Simulation summary

The neutral Au vacancy (V(Au)) in AuTl2 in I4/mcm, #140 (24-atom cell, Tl-rich growth conditions) was studied in PET-OMAD-S (machine-learned potential), where its formation energy equals 0.20 eV.
The (110) surface of Ni2GeSi in Pmm2 (4.6 Å film) was studied in vdW-DF-cx, where its density of electronic states g(E) within roughly 0.2 eV on either side of the Fermi level equals 0.402 states/eV per atom.
Hf3SiO8 in P-43m, #215 was studied in HSE06@PBE, where its calculated band gap equals 6.24 eV.
Within PBE, HfPdBi in I4mm, #107 is found to have a cell volume per atom of 22.3 Å^3/atom.
Na2Bi2S3Te in Cm, #8 was studied in PET-MAD-S 1.6 (machine-learned potential) (remark: without LO-TO splitting), where its maximum zone-center phonon frequency (no LO-TO splitting) equals 234 cm-1.
Within PBEsol+D3(BJ), Hg2Mg3Zn3S4Se4 in P1, #1 (remark: doubtful: it includes the strain energy of another functional's geometry) is found to have a heat of formation of -0.79 eV per atom.
The (100) surface of TiMoSi2 in Imm2 (6.2 Å film) was studied in PBEsol, where its vacuum work function equals 3.83 eV.
Within LDA, zincblende gallium monoarsenide is found to have a cell parameter a of 5.611 Å, an average nearest-neighbor distance of 2.430 Å and an As–neighbour distance averaged over the 4 closest atoms of 2.430 Å. Experiment gives it a = 5.653 Å (zincblende, table headed low temperature).
SnSiGe4N8 in Pm, #6 was studied in LDA, where its excess enthalpy over a mechanical mixture of P21/m SnGe2N4 and P21/m SiGe2N4 equals 43.47 meV per atom.
Within PBE+D3(BJ), a Si dopant on an In site (Si(In)) (site 3 of 4) in ordered InSe0.75S0.25 in P3m1, #156 (site fraction 1/16) (remark: doubtful) is found to have a substitution energy of 1.30 eV.
Within PET-OMat-S+D3(BJ) (machine-learned potential), BiSbSTe2 in R3m, #160 is found to have a cell volume per atom of 30.0 Å^3/atom.
Within PBEsol, a Cl dopant on a Se site (Cl(Se)) (site 1 of 2) in ordered MgS0.5Se0.5 in R3m, #160 (site fraction 1/8) (remark: doubtful) is found to have a substitution energy of 1.14 eV.
Within PBEsol, the (10-10) surface of MnNiTe2 in P-3m1, #164 (slab thickness = 3.5 Å) is found to have a total magnetic moment per atom of 0.98 Bohr magnetons per atom.
The (11-20) surface of trigonal lithium metaniobate (slab thickness = 5.1 Å) was studied in HSE06@PBE, where its calculated smallest direct gap equals 5.502 eV. In experiments on bulk LiNbO3 (R3c), the smallest direct gap is 3.8 eV (single crystal, optical absorption).
LaIr3 in R-3m, #166 was studied in PET-OMat-S (machine-learned potential), where its heat of formation equals -0.54 eV per atom.
Within LDA, a Ga dopant on a Si site (Ga(Si)) in edgarbaileyite (Hg6Si2O7) (site fraction 1/4) (remark: doubtful: it includes the strain energy of another functional's geometry) is found to have a substitution energy of 4.31 eV.
PdNiGeSi in Pmm2, #25 was studied in LAK, where its density of electronic states g(E) within roughly 0.4 eV on either side of the Fermi level equals 0.292 states/eV per atom.
An O dopant on a P site (O(P)) (site 3 of 3) in ordered Ta0.25Nb0.75P in C2, #5 (site fraction 1/16) was studied in MACE-MPA-0 (machine-learned potential), where its substitution energy equals 0.32 eV.
Within BLYP, zincblende beryllium selenide is found to have a cell volume per atom of 18.0 Å^3/atom.
A neutral Ca-on-Si antisite in CaSi2 in P4332 (24-atom cell) was studied in PBE+D3, where its calculated electronic gap between occupied and empty levels equals 0.064 eV.
zincblende aluminium antimonide was studied in PET-OMat-S (machine-learned potential), where its B0 equals 49 GPa. Experimentally, AlSb (F-43m) has a bulk modulus of 58.17 GPa.
Within r²SCAN+D3(BJ), In4TeSeS2 in Cm, #8 is found to have a cell volume per atom of 29.9 Å^3/atom.
The (010) surface of HfSiO4 (hafnium(IV) silicate) in Cmmm, #65 (slab thickness = 6.5 Å) was studied in MACE-MPA-0 (machine-learned potential), where its E_surf equals 0.90 J m-2.
A W dopant on a Mo site (W(Mo)) (3-fold site) in Hf2Mo2C3 in R3m, #160 (site fraction 1/8) was studied in PBEsol, where its density of electronic states g(E) within roughly 0.4 eV on either side of the Fermi level equals 0.431 states/eV per atom.